Q: What does DFT-r2SCAN give for Mg₂K₂O₃ [P2₁/c, #14]?
A: The calculated density is 2.77 g/cm³, the formation energy with respect to competing phases is 23 meV per atom and the atomisation energy per atom is 4.13 eV per atom.

Task: estimate the DFT-r2SCAN result for AlVB [Cmcm, #63].
Answer: calculated density 4.54 g/cm³, formation energy with respect to competing phases 41 meV per atom, atomisation energy per atom 5.39 eV per atom and DOS(E_F) 0.52 per eV per atom

Task: estimate the DFT-r2SCAN result for Mo₃Ti₃B₄ [Amm2, #38].
Answer: calculated density 6.98 g/cm³, formation energy with respect to competing phases 17 meV per atom, atomisation energy per atom 6.28 eV per atom and DOS(E_F) 0.35 per eV per atom

Task: estimate the DFT-r2SCAN result for CdAuLa [P6̄2m, #189].
Answer: calculated density 9.84 g/cm³, formation energy with respect to competing phases -29 meV per atom, atomisation energy per atom 3.54 eV per atom and DOS(E_F) 0.81 per eV per atom

Task: estimate the r2SCAN+rVV10 result for ZnF₂ [Pbcn, #60].
Answer: calculated density 5.10 g/cm³, formation energy with respect to competing phases -2559 meV per atom and atomisation energy per atom 3.74 eV per atom
Experiment gives ZnF2 (P42/mnm) a cohesive energy of 3.63 eV per atom (heats of formation). Experiment gives ZnF2 (rutile, P42/mnm) a density of 4.95 g/cm³ (296 K, X-ray density).

Task: estimate the DFT-r2SCAN result for Y8Rh5C12 [C2/m].
Answer: calculated density 6.22 g/cm³, formation energy with respect to competing phases -3 meV per atom, atomisation energy per atom 6.57 eV per atom and DOS(E_F) 0.20 per eV per atom

Task: estimate the DFT-r2SCAN result for Al₂FeMnCr₂ [P4mm, #99].
Answer: calculated density 5.44 g/cm³, formation energy with respect to competing phases 133 meV per atom, atomisation energy per atom 3.75 eV per atom and DOS(E_F) 0.44 per eV per atom

Q: What does r2SCAN+rVV10 give for CrBiCa₂O₆ [P2₁/c, #14]?
A: The calculated density is 6.03 g/cm³, the formation energy with respect to competing phases is 104 meV per atom and the atomisation energy per atom is 5.16 eV per atom.

Q: What does DFT-HSE06 give for Ta₈MnLa₇O₈N₁₆ [P1, #1]?
A: The calculated density is 8.88 g/cm³ and the formation energy with respect to competing phases is 80 meV per atom.

Task: estimate the r2SCANh result for In₂Au₂Sr [Pnma, #62].
Answer: calculated density 9.57 g/cm³ and formation energy with respect to competing phases -18 meV per atom

Q: What does DFT-r2SCAN give for HgS₂O₇ [P1̄, #2]?
A: The calculated density is 4.11 g/cm³, the formation energy with respect to competing phases is 6 meV per atom and the atomisation energy per atom is 3.77 eV per atom.

Task: estimate the r2SCAN+rVV10 result for HgCd3S4 [P-43m].
Answer: calculated density 5.49 g/cm³, formation energy with respect to competing phases 15 meV per atom and atomisation energy per atom 2.76 eV per atom